First-principles data

Ga₂AlPAs₂ (No. 8) by vdW-DF-cx -> calculated energy gap 1.17 eV
Si₂CO₆ (No. 5), 10 GPa by HSE06@PBE -> calculated energy gap 8.76 eV
Mg₂ZnO₃ (magnesium zinc oxide) (No. 12), C2/m-ordered, unlike-pair fraction 44% by revTPSS -> calculated energy gap 3.18 eV
Sn₃Se₄S₂, atomically thin sheet, +2% in-plane uniaxial strain perpendicular to the shortest lattice vector by HSE06@PBE -> calculated energy gap 1.66 eV